Q: What does DFT (PBEsol) give for Ag2Ga3Sn [C2/m]?
A: The mean density of states in a window of roughly ±0.2 eV centred on EF is 0.375 states/eV per atom.

Task: estimate the vdW-DF3-opt2 result for α-Ta2C [P-3m1].
Answer: mean density of states in a window of roughly ±0.2 eV centred on EF 0.241 states/eV per atom and average Fermi velocity 4.494 10⁵ m/s